Simulation summary

r2SCAN meta-GGA predicts that Cu6Y2LaBa3O14 [Fmm2] has a zz component of the La electric-field-gradient tensor in its principal axis system of 5.19 ×10²¹ V/m², an EFG asymmetry (La) of 0.36, a magnitude of CQ(La) of 25.9 MHz and a maximum lanthanum nuclear quadrupole resonance (NQR) frequency of 5.47 MHz.
r2SCAN meta-GGA predicts that Na2PtSe2O6 [C2/m] has a zz component of the Na electric-field-gradient tensor in its principal axis system of 1.26 ×10²¹ V/m², an EFG asymmetry (Na) of 0.94, a magnitude of CQ(Na) of 3.17 MHz, a maximum sodium nuclear quadrupole resonance (NQR) frequency of 1.80 MHz, a zz component of the Se electric-field-gradient tensor in its principal axis system of -35.5 ×10²¹ V/m² and an EFG asymmetry (Se) of 0.03.